First-principles data

Crystal  Symmetry  Case  Theory  Remark  Result
Pt2GeSi  Pmc2_1  +1% equibiaxial strain in (001)  PET-OMat-S (machine-learned potential)  -  elastic strain energy 1.400 meV atom⁻¹; half-trace of the in-plane stress tensor (compression negative) 1.367 GPa
α-cristobalite GeO2  P41212  -2.4% biaxial strain in the (001) plane, other dimensions held  PET-MAD-S 1.6 (machine-learned potential)  -  elastic strain energy 2.599 meV atom⁻¹; half-trace of the in-plane stress tensor (compression negative) -1.257 GPa
SnGeSe2  R-3m  -0.5% biaxial strain in the (0001) plane  PBEsol+SOC  -  elastic strain energy 0.340 meV atom⁻¹; half-trace of the in-plane stress tensor (compression negative) -0.461 GPa
BaSrTi2O6  P4/mmm  -0.8% uniaxial strain along [110]  DFT (PBEsol)  -  elastic strain energy 0.761 meV atom⁻¹; axial stress under uniaxial loading (tensile positive) -2.392 GPa
Si4Ge3C  P-43m  +3% equibiaxial strain in (001)  DFT (PBE)  doubtful: it includes the strain energy of another functional's geometry  elastic strain energy -1.387 meV atom⁻¹
ZnMgO2  R-3m  -1.2% equibiaxial strain in (0001)  CHGNet 0.3.0 (machine-learned potential)  -  elastic strain energy 2.574 meV atom⁻¹; half-trace of the in-plane stress tensor (compression negative) -3.495 GPa
TaZr4C5  I4/mmm  +1.6% [100] uniaxial strain  SevenNet-0 (machine-learned potential)  -  elastic strain energy 3.333 meV atom⁻¹; axial stress under uniaxial loading (tensile positive) 5.269 GPa
InAlPSb  Pmm2  +2.4% uniaxial strain along [001], other dimensions held  PBEsol+D3(BJ)  -  elastic strain energy 4.168 meV atom⁻¹; axial stress under uniaxial loading (tensile positive) 2.073 GPa
Ga2InSb3  I-4m2  +1.2% equibiaxial strain in (100)  PET-OMAD-S+D3(BJ) (machine-learned potential)  -  elastic strain energy 2.514 meV atom⁻¹; half-trace of the in-plane stress tensor (compression negative) 1.128 GPa
molybdenum trioxide  -  ultrathin sheet, -2% equibiaxial in-plane strain  DFT (PBEsol)  -  elastic strain energy 8.805 meV atom⁻¹; mean in-plane 2D stress (positive = tensile) -3.961 N/m
ZrHfC2  R-3m  -0.5% equibiaxial strain in (0001)  PET-OMAD-S (machine-learned potential)  -  elastic strain energy 0.779 meV atom⁻¹; half-trace of the in-plane stress tensor (compression negative) -2.048 GPa
Al2AsSb  R3m  -1.5% equibiaxial strain in (0001)  PBE+D3  -  elastic strain energy 4.972 meV atom⁻¹; half-trace of the in-plane stress tensor (compression negative) -2.054 GPa
Cd2SeTe  P-4m2  +1% biaxial strain in the (001) plane  PET-MAD-S 1.6 (machine-learned potential)  -  elastic strain energy 0.687 meV atom⁻¹; half-trace of the in-plane stress tensor (compression negative) 0.317 GPa
NbTaP2  Imm2  -1% equibiaxial strain in (001)  PET-MAD-S 1.6 (machine-learned potential)  -  elastic strain energy 3.152 meV atom⁻¹; half-trace of the in-plane stress tensor (compression negative) -3.240 GPa
V2SeS  Pmmn  -1.6% equibiaxial strain in (010)  PET-OMAD-S (machine-learned potential)  -  elastic strain energy 4.855 meV atom⁻¹; half-trace of the in-plane stress tensor (compression negative) -3.542 GPa
NiCoIr2Si4  Pm  shear strain of +5.4% between the [001] and [010] directions  MACE-MPA-0 (machine-learned potential)  -  elastic strain energy 15.45 meV atom⁻¹; τ 6.781 GPa
TiTaN2  P4/mmm  +1.6% equibiaxial strain in (001)  CHGNet 0.3.0 (machine-learned potential)  -  elastic strain energy 3.952 meV atom⁻¹; half-trace of the in-plane stress tensor (compression negative) 3.996 GPa
AlInO3  P6_3/mmc  biaxially strained by +2% in the (10-10) plane, cell otherwise fixed  DFT-LDA  -  elastic strain energy 11.45 meV atom⁻¹; half-trace of the in-plane stress tensor (compression negative) 8.717 GPa
In6As3SbP2  P31m  -2% [0001] uniaxial strain  DFT (PBEsol)  -  elastic strain energy 3.299 meV atom⁻¹; axial stress under uniaxial loading (tensile positive) -1.878 GPa
fcc copper  -  +0.8% equibiaxial strain in (001)  GFN1-xTB (tight binding)  -  elastic strain energy 0.112 meV atom⁻¹; half-trace of the in-plane stress tensor (compression negative) 0.243 GPa
M'-type yttrium tantalate  -  +1% [010] uniaxial strain  PET-OMAD-S (machine-learned potential)  -  elastic strain energy 0.533 meV atom⁻¹; axial stress under uniaxial loading (tensile positive) 1.374 GPa
GaInS2  P-6m2  -0.75% [1-100] uniaxial strain  PET-OMAD-S+D3(BJ) (machine-learned potential)  -  elastic strain energy 0.267 meV atom⁻¹; axial stress under uniaxial loading (tensile positive) -0.538 GPa
Ti3SrBa2O9  Pm  +1.2% equibiaxial strain in (001)  rigid-ion Morse (force field)  doubtful  elastic strain energy 2.374 meV atom⁻¹; half-trace of the in-plane stress tensor (compression negative) 2.507 GPa
SnIn2Bi3Au3  P3m1  biaxially strained by +3% in the (0001) plane, cell otherwise fixed  PET-OMAD-S (machine-learned potential)  -  elastic strain energy 18.42 meV atom⁻¹; half-trace of the in-plane stress tensor (compression negative) 3.508 GPa
Ba2IrO4  I4/mmm  -1.5% uniaxial strain along [100]  MACE-MPA-0 (machine-learned potential)  -  elastic strain energy 1.136 meV atom⁻¹; axial stress under uniaxial loading (tensile positive) -1.551 GPa
Fe  I4/mmm  +1% biaxial strain in the (001) plane  EAM (force field)  doubtful: it relaxed to a cell whose proportions differ from the given one's by over 8%  elastic strain energy 0.260 meV atom⁻¹; half-trace of the in-plane stress tensor (compression negative) 0.106 GPa
orthorhombic tridymite (SiO2)  C2221  +2% uniaxial strain along [010], other dimensions held  DFT-LDA  -  elastic strain energy 1.409 meV atom⁻¹; axial stress under uniaxial loading (tensile positive) 1.737 GPa
germanium monosulfide  -  ultrathin sheet, +3% equibiaxial in-plane strain  MACE-MPA-0 (machine-learned potential)  -  elastic strain energy 9.285 meV atom⁻¹; mean in-plane 2D stress (positive = tensile) 1.084 N/m
2H delafossite copper gallium oxide  -  -1% equibiaxial strain in (0001)  DFT (PBE)  -  elastic strain energy 2.131 meV atom⁻¹; half-trace of the in-plane stress tensor (compression negative) -2.728 GPa
HgZn3S3Se  P3m1  +1% uniaxial strain along [1-100]  Stillinger-Weber (force field)  -  elastic strain energy 0.572 meV atom⁻¹; axial stress under uniaxial loading (tensile positive) 0.843 GPa
FeBiO2S  P4mm  +4.5% uniaxial deformation along [110], cell otherwise fixed  PET-OMat-S (machine-learned potential)  -  elastic strain energy 19.67 meV atom⁻¹; axial stress under uniaxial loading (tensile positive) 7.823 GPa
SnSSe  Cc  +1.6% [010] uniaxial strain  MACE-MPA-0 (machine-learned potential)  -  elastic strain energy 0.217 meV atom⁻¹; axial stress under uniaxial loading (tensile positive) 0.137 GPa